Calculated properties

## tetragonal MnNi9Si2 [P4/mmm]
DFT-r2SCAN results
incompressibility: 218 GPa